Computed values

| Formula | Space group | Theory | Result |
|---|---|---|---|
| TlGdSiS4 | P21 | r²SCAN+rVV10 | Si–S nearest-neighbor distance 2.10 Å; Gd–S nearest-neighbor distance 2.79 Å; Tl–S nearest-neighbor distance 3.19 Å |
| Y2Zn5Al | Cmcm | r²SCAN | L* (CIELAB colour) 77; a* 1; b* (CIELAB color) 5; C*_ab 5 |
| Mg2Pt2Ga3 | C2/m | r²SCAN | mean Mg Bader volume 6.3 Å3; mean Pt Bader volume 28.3 Å3; mean Ga Bader volume 16.8 Å3 |
| Nb5CuSn3 | P63/mcm | r²SCAN | mean Nb Bader volume 16.4 Å3; mean Cu Bader volume 15.1 Å3; mean Sn Bader volume 22.7 Å3 |